Formula & Symmetry & Functional & Calculated mismatch between 2.3 eV and the gap by G0W0 with spin-orbit coupling [eV] \\
\hline
AlSiTe3 & R-3 & derived from G₀W₀@r2SCAN (with r2SCAN's spin-orbit coupling added) & 0.31 \\
Li4CdP2 & R3m & derived from G₀W₀@r2SCAN (with r2SCAN's spin-orbit coupling added) & 0.28 \\